trigonal CsScVI<sub>6</sub> [P312, no. 149] was studied in r2SCAN+U+rVV10, where its average volume of cesium atoms by Bader partitioning equals 40.4 Å^3, its average volume of scandium atoms by Bader partitioning equals 11.4 Å^3, its average volume of vanadium atoms by Bader partitioning equals 13.4 Å^3 and its average volume of iodine atoms by Bader partitioning equals 49.2 Å^3.
triclinic C<sub>18</sub>H<sub>13</sub>Br [P-1, no. 2] was studied in r2SCAN+rVV10, where its average volume of carbon atoms by Bader partitioning equals 11.1 Å^3, its average volume of hydrogen atoms by Bader partitioning equals 6.6 Å^3 and its average volume of bromine atoms by Bader partitioning equals 35.6 Å^3.